Calculated properties

## IrBiSb [P21/c], (100) surface, 18.3 Å film
r2SCAN+SOC results
remark: doubtful: it includes the strain energy of another functional's geometry
surface energy: 0.83 J/m²